Computed values

[GGA-PBEsol] N5 Nb1 Ta4 (Amm2), under biaxial strain of -2% in the (001) plane: longest Nb bond length in the first coordination shell = 2.225 Å, lattice strain perpendicular to the (001) planes = 1.162 %
[LDA] KNO₃ phase IV (Pnma), (001) plane strained biaxially by +3%, remaining dimensions unchanged: mean nearest-neighbour distance = 1.547 Å, shortest O–X distance (X in the first shell) = 1.251 Å, longest O bond length in the first coordination shell = 1.254 Å
[LDA] C1 Cr1 N1 Ti1 (P4/mmm), -3% uniaxial deformation along [100], cell otherwise fixed (remark: not the ground state): near-Fermi-level density of states (DOS, window half-width ≈ 0.2 eV) = 0.842 states/eV per atom, mean Fermi speed = 3.173 10⁵ m/s, spin polarisation in the vicinity of the Fermi level = 35.16 %, strain-induced change in total energy = 12.47 meV per atom
[GGA-PBE] Al1 Co4 Fe2 In1 (R-3m), under biaxial strain of +2.4% in the (0001) plane: computed energy gap = 0.00 eV
[PBE0@PBE] ZnMg3O4 (P4mm): computed Eg^dir = 3.611 eV
[GGA-PBEsol] Cr3 N1 Pd1 (Pm-3m) (remark: doubtful): compression modulus = 286 GPa
[MACE-MPA-0+D3(BJ) (machine-learned potential)] Hf4ZrSe10 (P-3m1) (remark: without LO-TO splitting): highest optical phonon frequency at Γ = 231 cm⁻¹
[r²SCAN] Ga3 N1 P2, two-dimensional crystal: conduction band minimum below the vacuum level = 3.58 eV
[BLYP] Al1 Cu1 Ta1 (Amm2), 4 GPa: near-Fermi-level density of states (DOS, window half-width ≈ 0.4 eV) = 0.562 states/eV per atom
[SevenNet-l3i5 (machine-learned potential)] Ge1 O8 Si2 Sn1 (Imm2): lowest ω_opt(Γ) (< 0 if imaginary) = -132.3 cm⁻¹
[LDA] cubic Ti₂C: V/N = 12.7 Å3/atom
[GGA-PBEsol] ZrSSe, sheet, +1% biaxial strain in its plane: hole effective mass (harmonic mean over directions) = 0.197 mₑ, strain-induced change in total energy = 1.989 meV per atom, mean in-plane 2D stress (positive = tensile) = 0.841 N/m